First-principles data

## (O₂)_i in a-InGaZnO₄, at the edge of a void, settling at charge 0 as a triplet O₂ molecule attached by a 2.62 Å O–In bond, the remaining O having zero metal coordination
HSE06 (relaxed in HSE06) results
remark: a learned potential made the glass; not checked against measurements, and a related check on crystals missed; one site in one model; includes a lasting rearrangement of the glass
transition level below conduction band (0/-2): 0.73 eV
transition level below conduction band (-1/-2): 0.78 eV